Computed values

crystal & case & theory & remark & Al 2p3/2 relative binding energy (substrate line set to zero) [eV] \\
\hline
bare α-Al2O3(0001) & surface Al atom (bonded to 3 O, and to N of the adsorbate; 0.3 Å above the adsorbate-free surface's top heavy atom) beside intact adsorbed SiH2(NMe2)2, coverage 0.73 per nm² & HSE06 ΔSCF on r2SCAN+rVV10 geometries & its lab check passed, but had no case like this; partly dissociated, with a bond stretched by over 18%; a bond of the surface opens & -0.82 \\